- Ca₅AsN₅ (space group Pbcm): r²SCAN heat of formation -0.9 eV/atom
- potassium palladium protactinium sulfide (KPdPaS₃) (space group Cmcm): r²SCAN hydrostatic pressure coefficient of the energy gap 17.7 meV/GPa, calculated bandgap volume deformation potential αV -0.64 eV, calculated aV (lowest direct gap) -0.59 eV, K 36.1 GPa
- Eu₃PoS₄O₁₆ (space group Pm): r²SCAN distance between the nearest sulfur and oxygen atoms 1.45 Å, distance between the nearest europium and oxygen atoms 2.41 Å, distance between the nearest polonium and oxygen atoms 2.70 Å
- C₁₄H₁₃N₃ (space group P1̄): r2SCAN+rVV10 shifted to the HSE06 gap principal refractive index at 589 nm (35° from b) 1.54, 589 nm refractive index along an indicatrix axis inclined at 28° to a 2.05, n (λ = 589 nm, E at 29° to c) 2.10
- La-Zn-In compound La₂Zn₃In₃ (space group Pmmm): r²SCAN average Bader volume of La 23.5 Å^3, average Bader volume of Zn 22.7 Å^3, average Bader volume of In 27.1 Å^3
- C28H28CuN2O8 (space group P-1): r2SCAN+rVV10 main component Vzz of the EFG tensor at N -5.68 ×10²¹ V/m², η of the EFG at N 0.06, abs(CQ) for N 2.81 MHz, highest ν_NQR(N) 2.15 MHz, main component Vzz of the EFG tensor at Cu -11.3 ×10²¹ V/m², η of the EFG at Cu 0.19
- TiRhP (space group Pnma): r²SCAN shear modulus 110 GPa, Young modulus 283 GPa, negative ratio of transverse to axial strain 0.29, density 7.36 g cm⁻³, K 221 GPa, universal elastic anisotropy (AU) 0.12
- Sc3AgAl2 (space group P4/mmm): r²SCAN optical reflectivity R at 450 nm 50 %, optical reflectivity R at 550 nm 58 %, optical reflectivity R at 633 nm 59 %, optical reflectivity R at 650 nm 59 %
- C₃₂H₂₈Co₃N₆O₁₀ (space group P1̄): r2SCAN+rVV10 total magnetic moment per atom 0.0 Bohr magnetons per atom
- silver niobium sulfide (AgNb₄S₈) (space group R3m): HSE calculated bandgap energy 0.0 eV
- Nb-Ru-In compound Nb₁₂RuIn₃ (space group Pmmm): r²SCAN average Bader volume of Nb 17.3 Å^3, average Bader volume of Ru 21.4 Å^3, average Bader volume of In 20.8 Å^3
- Ca-Ag compound Ca₄Ag₃ (space group R3̄m): r²SCAN average partial charge on calcium by Bader partitioning 1.29 e, average partial charge on silver by Bader partitioning -1.72 e